{"compound": "Zn₃AuCu₄", "space_group": "Pmma", "method": "r2SCAN meta-GGA", "absorptive part of the interband relative permittivity at 3 eV": 8.6, "absorptive part of the interband relative permittivity at 5 eV": 5.3}
{"compound": "AuAgPt₂Mg₄", "space_group": "R3̄m", "method": "r2SCAN meta-GGA", "absorptive part of the interband relative permittivity at 0.5 eV": 89, "absorptive part of the interband relative permittivity at 0.75 eV": 40, "absorptive part of the interband relative permittivity at 1 eV": 28, "absorptive part of the interband relative permittivity at 1.25 eV": 22, "absorptive part of the interband relative permittivity at 1.5 eV": 15, "absorptive part of the interband relative permittivity at 2 eV": 14}
{"compound": "ZnPtPdY", "space_group": "R3m", "method": "r2SCAN meta-GGA", "absorptive part of the interband relative permittivity at 0.5 eV": 108, "absorptive part of the interband relative permittivity at 0.75 eV": 74, "absorptive part of the interband relative permittivity at 1 eV": 33, "absorptive part of the interband relative permittivity at 1.25 eV": 22, "absorptive part of the interband relative permittivity at 1.5 eV": 13, "absorptive part of the interband relative permittivity at 2 eV": 12}
{"compound": "Zn₆Cu₅Ni", "space_group": "Cmmm", "method": "r2SCAN meta-GGA", "absorptive part of the interband relative permittivity at 3 eV": 9.2, "absorptive part of the interband relative permittivity at 5 eV": 6.8}
{"compound": "Al₁₂RhY₄", "space_group": "Im3̄m", "method": "r2SCAN meta-GGA", "absorptive part of the interband relative permittivity at 0.5 eV": 74, "absorptive part of the interband relative permittivity at 0.75 eV": 48, "absorptive part of the interband relative permittivity at 1 eV": 43, "absorptive part of the interband relative permittivity at 1.25 eV": 35, "absorptive part of the interband relative permittivity at 1.5 eV": 27, "absorptive part of the interband relative permittivity at 2 eV": 24}
{"compound": "MoW₆Nb", "space_group": "Cmmm", "method": "r2SCAN meta-GGA", "absorptive part of the interband relative permittivity at 3 eV": 21, "absorptive part of the interband relative permittivity at 5 eV": 22}
{"compound": "TaTi₇C₈", "space_group": "Fm3̄m", "method": "r2SCAN meta-GGA", "absorptive part of the interband relative permittivity at 3 eV": 22, "absorptive part of the interband relative permittivity at 5 eV": 11}
{"compound": "CaAu4ZnAl2", "space_group": "R-3m", "method": "r2SCAN meta-GGA", "absorptive part of the interband relative permittivity at 3 eV": 9.0, "absorptive part of the interband relative permittivity at 5 eV": 4.1}